DFT results

Compound	Symmetry	System	Functional	Remark	Result
P-4m2 Si$_{3}$Ge with 3.8×10²⁰ B atoms/cm³ occupying 1.04% of the Si positions	-	ordered alloy, neutral-dopant supercell, site adjacent to 4 Si atoms, cell held at the pristine r2SCAN lattice, -42m point symmetry at the site, spin-orbit coupling omitted	HSE06 on r2SCAN geometries	this method missed its lab check; another form is close in energy, and other methods may prefer it	optical (conductivity) effective mass of holes 0.329 m₀; Drude plasma frequency 1.26 eV
monoclinic ZrO2	P21/c	C on O's site next to Sr on Zr's site, charge +1, spin 1/2, on the O site with 3 Zr at a mean 2.09 Å, about C1 symmetry, nucleus: Sr with 6 O at 2.31 to 2.44 Å and 1 C at 2.54 Å, part of the defect, 2.54 Å from the atom with the most spin	PBEsol on HSE06 geometries	this charge is never the stable one; the isotropic part lacks core polarization	⁸⁷Sr Fermi contact constant a 1.97 MHz; axial hyperfine constant b(⁸⁷Sr) (with A∥ = a + 2b) -0.92 MHz
the gas-phase dissociative electron attachment e⁻ + SbCl2(NiPr2) → SbCl(NiPr2)⁻ + Cl	-	-	PBE0-D3(BJ)//ωB97X-D3(BJ)	not checked against measurements	thermodynamic threshold energy at 0 K 1.99 eV
C	Fd-3m	Ge on C's site next to a vacancy of C, charge 0, spin 1, about D3d symmetry, nucleus: Ge with 6 C at 2.02 to 2.03 Å, part of the defect, 2.02 Å from the atom with the most spin	r2SCAN on HSE06 geometries	the isotropic part lacks core polarization	a$_{iso}$(⁷³Ge) 49.6 MHz; anisotropic ⁷³Ge hyperfine coupling constant b (A∥ = a + 2b) -0.72 MHz
W$_{2}$C (tungsten semicarbide)	P-31m	Ga dissolved, rich limits from the elemental reference phases or the onset of spontaneous vacancy formation, neglecting secondary compound phases	r2SCAN meta-GGA	not checked against measurements	activation energy for interstitial diffusion at equilibrium under W-rich conditions, referenced to the most stable site 4.38 eV; activation energy for interstitial diffusion at equilibrium under C-rich conditions, referenced to the most stable site 4.42 eV
Si$_{3}$H$_{8}$* → SiH$_{3}$SiH$_{2}$SiH$_{2}$* + H* over Si-terminated Mo$_{3}$Si(110) in the presence of 3.0 CO per nm²	-	A = 1.35 nm²	r2SCAN+rVV10//rev-vdW-DF2	the same calculation in rev-vdW-DF2 missed its lab check on clean surfaces' barriers; it may split as it lands	activation energy from the adsorbed reactant 0.25 eV
layer of C adatoms on the Al-terminated (10-11) surface of Ni$_{2}$Al$_{3}$	-	A = 1.21 nm²	optB88-vdW//rev-vdW-DF2	not checked against measurements; the surface itself rearranges; lies above a mixture of thinner and denser layers in rev-vdW-DF2	average formation energy per adsorbed species at 5.8 per square nanometre, relative to CH$_{4}$ and H$_{2}$ in the gas phase 1.72 eV; average formation energy per adsorbed species at 8.3 per square nanometre, relative to CH$_{4}$ and H$_{2}$ in the gas phase 1.85 eV
OH⁻-mediated Si–Ge bond scission in the SiGe model cluster SiF$_{3}$-Ge(GeH$_{3}$)$_{3}$ in water	-	3 additional explicit H₂O, etchant at 1 mol L⁻¹, associative reaction path	LC-ωPBE-D3(BJ)/SMD//B3LYP-D4	this method missed its lab check; rough, as its top isn't a saddle; ωB97M-V's barriers for Ge and SiGe are far above those from measured etch rates	Δ‡G at 25 °C (greatest increase from the reactants or any preceding local minimum) 49.5 kJ/mol; common logarithm of the transition-state theory (TST) rate per bond per second in 1 molar etchant at 25 °C 4.1
dimerized Si(100) (2×1) carrying 6.8 Br atoms/nm² on former H sites of an adlayer of one H per dimer atom	-	recoil ejection of SiBr from the surface, center-of-mass impulse on SiBr along the outward normal, with its Si atom 2.10 Å below the highest atom and 3 Si-Si bonds to the substrate, cell area 1.18 nm², T = 0 K	r2SCAN meta-GGA	-	mean length of its Si-Si bonds to the surface before the kick 2.37 angstrom; r(Si–Br) within the group, before the kick 2.22 angstrom; group Bader charge q$_{Bader}$ before recoil -0.06 e
interstitial H near the interface of ZrO$_{2}$/SiO$_{2}$ on Si(001)	-	2.4 Å into the amorphous ZrO2 from interface 2, the first interface of SiO2 with ZrO2, bonded to 1 O at charge +1, bonded to 2 Zr at charge -1, Fermi level at the VBM of Si, against H2 molecules	HISS	one site in one model; not converged with the cell's size; not checked against measurements	defect formation energy E$_{f}$ for q = +1 -0.84 eV
Al$_{8}$SbAs$_{7}$	F-43m	Al-site vanadium, ordered alloy, 16e Wyckoff site, mixed As3Sb1 coordination shell, average bond length 2.49 Å	HSE06 hybrid DFT	this method missed its lab check	maximum stable charge state 0.00 e; lowest stable defect charge state -1 e
AlAs (aluminum arsenide)	-	Al-site Cr (CrAl), total spin moment of 3 μB in the 0 charge state and 4 μB in the -1 charge state	HISS	such values missed their lab check	ΔE$_{rel}$ at q = 0, initial geometry q = -1 0.20 eV; HR factor, q = 0, starting at the q = -1 geometry 11; ħΩ (charge 0, 0/-1 configuration coordinate) 17 meV; ΔE$_{rel}$ at q = -1, initial geometry q = 0 0.20 eV; HR factor, q = -1, starting at the q = 0 geometry 11; ħΩ (charge -1, 0/-1 configuration coordinate) 17 meV
β-Si$_{3}$N$_{4}$(0001) with 6.0 × 10¹⁴ OH/cm² and 6.0 × 10¹⁴ NH/cm²	-	etch step (*N)2Si(OH)2 + H2O(g) → (*N)Si(OH)3 + *NH (H2O breaking the Si-N back bond; once the site has reacted with 1 H2O; the site also has a dative bond to *NH2), in-plane cell area of 1.50 nm²	HSE06-D3(BJ)//r2SCAN+rVV10 with a ωB97M-V cluster correction	not checked against measurements; the surface is metastable, as it has a lower form	adsorption energy ΔE$_{ads}$ of the unreacted species (more negative = more strongly bound) -0.71 eV
hydroxylated wurtzite ZnO(10-10) with 3.0 singly coordinated (terminal) OH, 3.0 bridging OH and 3.0 H$_{2}$O per nm²	-	reaction O-H* + InMe3 → O-InMe2* + CH4 (first ligand exchange), surface supercell of 1.34 nm²	transition-state theory on r2SCAN+rVV10	this method missed its lab check on barriers; other bonds change too	log10(k/s⁻¹) from the adsorbed state at 100 °C 6.5; log10(k/s⁻¹) from the adsorbed state at 200 °C 7.9; log10(k/s⁻¹) from the adsorbed state at 300 °C 8.8; log10(k/s⁻¹) from the adsorbed state at 400 °C 9.5
In-Zn-O in the amorphous phase (In:Zn at. ratio 5:1)	-	In atom (bonded to 5 O; 2.80 Å from the defect) at interstitial H (charge -1; as a hydroxyl; nearest metals In at 2.6 Å, In at 2.8 Å, In at 2.8 Å, In at 2.8 Å and In at 2.8 Å)	HSE06 on r2SCAN geometries	such values missed their lab check, which had only other elements; a learned potential made the glass; it may ionize in a larger cell; metals trap two of the electrons, and in HSE06 such forms are almost never as stable as charge +1; includes a lasting rearrangement of the glass	¹¹⁵In C_Q -260 MHz
alpha-quartz silicon dioxide	P3$_{2}$21	Si-site Al paired with Si-site C (AlSi–CSi), total spin moment of 1 μB in the 0 charge state and 0 μB in the -1 charge state	DD-r2SCAN	-	acceptor level (0/-1) above E$_{v}$ 3.93 eV; acceptor level (0/-1) below E$_{c}$ 6.65 eV